{"compound": "Mg2ScPd9", "space_group": "#166", "system": "at 8 GPa", "method": "r2SCAN", "average volume per atom [Å³ per atom]": 16}
{"compound": "LuScNb2Si2", "space_group": "#46", "method": "HSE06", "average volume per atom [Å³ per atom]": 19}
{"compound": "Fe2Pt3Ni2", "space_group": "#12", "method": "EAM (force field)", "average volume per atom [Å³ per atom]": 12}
{"compound": "Cd2Zn2Hg2S3Se3", "space_group": "#1", "system": "P1 order with 75% unlike pairs", "method": "PBEsol", "average volume per atom [Å³ per atom]": 25}
{"compound": "Sr4AuZn3", "space_group": "#25", "system": "-3% biaxial strain in the (001) plane", "method": "PET-MAD-S 1.6 (machine-learned potential)", "average volume per atom [Å³ per atom]": 30}
{"compound": "ZrTi2C3", "space_group": "#71", "method": "r2SCAN", "average volume per atom [Å³ per atom]": 11}
{"compound": "Co3Pt2", "space_group": "#164", "method": "SOGGA11", "average volume per atom [Å³ per atom]": 13}
{"compound": "NbOI3", "space_group": "C2", "method": "r2SCAN+D3(BJ)", "average volume per atom [Å³ per atom]": 32}
{"compound": "Ti6CdSn", "space_group": "#25", "method": "PET-OMAD-S (machine-learned potential)", "average volume per atom [Å³ per atom]": 17}
{"compound": "In7PAs2Sb4", "space_group": "#160", "method": "PET-OMAD-S (machine-learned potential)", "average volume per atom [Å³ per atom]": 31}
{"compound": "Ir3Pb4", "space_group": "R-3m", "method": "optPBE-vdW", "average volume per atom [Å³ per atom]": 24}
{"compound": "Ti3NbSe8", "space_group": "#164", "method": "r2SCAN+rVV10", "average volume per atom [Å³ per atom]": 22}